Computed values

When Sn2Cu5S7 (C2) (+1.2% biaxial strain in the (100) plane) is calculated with WC, the N(E) within ~0.4 eV of EF is 0.359 states/eV per atom, the strain energy per atom is 1.580 meV per atom and the mean in-plane normal stress in the tension-positive convention is 1.070 GPa.